crystal, space group, case, method, remark, electron affinity χ [eV]
Tb3Cu3Sb4, I-43d, "(211) surface, ending in Cu over Sb, from the bulk band edges", DFT (r2SCAN), 4f levels left out, 4.7